First-principles data

With MN12-SX, we obtain for TaO in P4/nmm a density of states N(E) averaged over approximately E$_{F}$ ± 0.2 eV of 0.501 states/eV per atom and a mean Fermi velocity ⟨v$_{F}$⟩ of 5.170 10⁵ m/s.
Calculations on NbFe2In in Fm-3m (+2% biaxial strain in the (110) plane, other dimensions held) with revTPSS yield a density of states N(E) averaged over approximately E$_{F}$ ± 0.2 eV of 0.261 states/eV per atom, a mean Fermi velocity ⟨v$_{F}$⟩ of 1.358 10⁵ m/s, an energy relative to the unstrained structure of 15.62 meV atom⁻¹ and a mean in-plane stress σ$_{∥}$ (positive = tensile) of 9.168 GPa.
With r²SCAN+rVV10+SOC, we obtain for SnPo in F$\bar{4}$3m a density of states N(E) averaged over approximately E$_{F}$ ± 0.2 eV of 0.355 states/eV per atom and a mean Fermi velocity ⟨v$_{F}$⟩ of 5.520 10⁵ m/s.
Calculations on ordered MoAs$_{0.5}$P$_{0.5}$ in Pmn2$_{1}$ with HSE06 yield a density of states N(E) averaged over approximately E$_{F}$ ± 0.2 eV of 0.318 states/eV per atom.
With HSE06, we obtain for TiAgZnGa in Pmmm a density of states N(E) averaged over approximately E$_{F}$ ± 0.2 eV of 0.407 states/eV per atom and a mean Fermi velocity ⟨v$_{F}$⟩ of 5.447 10⁵ m/s.
With LDA, we obtain for HfPdNi2Ge2 in P4mm (+3% biaxial strain in the (001) plane) a density of states N(E) averaged over approximately E$_{F}$ ± 0.2 eV of 0.891 states/eV per atom, an energy relative to the unstrained structure of 9.903 meV atom⁻¹ and a mean in-plane stress σ$_{∥}$ (positive = tensile) of 3.804 GPa.
Calculations on LuGeS in P4/nmm with r²SCAN+SOC yield a density of states N(E) averaged over approximately E$_{F}$ ± 0.2 eV of 0.268 states/eV per atom.
Calculations on MgNi2Sb in Fm-3m with LDA yield a density of states N(E) averaged over approximately E$_{F}$ ± 0.2 eV of 0.406 states/eV per atom and a mean Fermi velocity ⟨v$_{F}$⟩ of 6.398 10⁵ m/s.